HfCl4 adsorbed on dried amorphous SiO2, with strained, exposed Si and 1.4 free OH per nm², coverage 0.69 per nm², intact by r²SCAN+rVV10 (remark: this method missed its lab check; one small patch, and a learned potential made the glass; the surface is metastable, as it has a lower form; at best metastable, as a reacted form is lower in r2SCAN+rVV10) => E$_{ads}$ (negative for stable adsorption) -1.23 eV